First-principles data

[r2SCAN+rVV10] MgCl2(10-14), reaction Mg* + 2 Cl* + H2O(g) → Mg vacancy + MgCl(OH)(g) + HCl(g) at a top Mg atom (originally bonded to 5 Cl), 1.56 nm² cell (remark: this method missed its lab check on which materials etch): ΔE_rxn per atom removed (overall reaction) = 4.24 eV